## In₂CuIrSn₂ (R3̄m, rhombohedral)
LDA results
atomic volume: 20.8 Å³ per atom